DFT results

Task: estimate the TM result for Nb substituting for Mo in W2MoSe2Te4 in P-6m2 (1 in 4) (remark: doubtful: the moment doesn't fit the electron count, so bands are partly filled on this k-mesh).
Answer: net spin magnetic moment per cell 0.545 μB and largest on-site spin moment 0.074 μB

Q: What does r2SCAN meta-GGA give for orthorhombic CsCrI₃ in Pbcn?
A: The calculated largest Eg near the Fermi energy is 0.963 eV and the calculated energy gap between occupied and unoccupied states is 0.000 eV.

Q: What does rev-vdW-DF2 give for monoclinic Ta₂WMo₂S₁₀ in Cm (remark: doubtful: it includes the strain energy of another functional's geometry)?
A: The heat of formation is -1.13 eV per atom.

Task: estimate the DFT (PBEsol) result for In_Zn (site 1 of 3) in orthorhombic Ba₂PdZn₄Ge₃ in C222 (1 in 12).
Answer: density of electronic states g(E) within roughly 0.4 eV on either side of the Fermi level 0.286 states/eV per atom

Task: estimate the HSE06 hybrid DFT result for trigonal SrOs₂O₆ (10-11) in P-31m (3.4 Å film) (remark: doubtful: it includes the strain energy of another functional's geometry).
Answer: E_surf 0.55 J/m2

Q: What does HSE06 hybrid DFT give for orthorhombic Ag₂AlF₅ (100) in Immm (9.2 Å film)?
A: The calculated smallest direct gap is 3.643 eV.

Task: estimate the HISS+SOC result for a (11-20) thin film of MgCN₂ (about 8 Å thick, with Ba for the outermost Mg).
Answer: IP 3.48 eV

Q: What does SevenNet-l3i5 (machine-learned potential) give for a neutral Ca vacancy in CaMgIn in Pnma (24-atom cell, from the pure elements)?
A: The E_form is 1.82 eV.